| Compound | Space group | System | Theory | Remark | no. of unpaired electrons for defect charge +3 | no. of unpaired electrons for defect charge +1 | no. of unpaired electrons for defect charge 0 | no. of unpaired electrons for defect charge -1 | B local moment for q = 0 (PAW sphere) [μB] |
|---|---|---|---|---|---|---|---|---|---|
| α-AlF3 | R-3c | interstitial B | r2SCAN | the spin is unsure; a lower state may be missing | 0.0 | 0.0 | 1 | 0.0 | 0.32 |